DFT results

formula & space group & case & method & remark & result \\
\hline
tetragonal In$_{2}$Al$_{2}$AsSb$_{3}$ & #115 & neutral point defect Sb$_{\mathrm{In}}$, 32-atom cell, μ$_{i}$ = μ$_{i}$(pure element) & HSE06 hybrid DFT & doubtful: it includes the strain energy of another functional's geometry & defect formation energy 1.9 eV \\
hexagonal Y$_{2}$Co$_{12}$P$_{7}$ & #174 & point defect Ta$_{\mathrm{Y}}$ (15-fold site), 1 in every 4 substituted & r2SCAN meta-GGA & - & average nearest-neighbor distance at the 15-coordinate dopant site 2.834 Å \\
Fe2NiAs & I4/mmm & - & PBEsol+DMFT & - & maximum dynamically screened moment of a d shell in the paramagnetic state 2.045 Bohr magnetons; largest unscreened (instantaneous) d-shell local moment 2.450 Bohr magnetons \\
orthorhombic Sc$_{3}$AsSeS & #44 & - & r2SCAN meta-GGA & - & polycrystalline shear wave velocity 3.580 km/s; θ$_{D}$ from elastic constants 438.8 K \\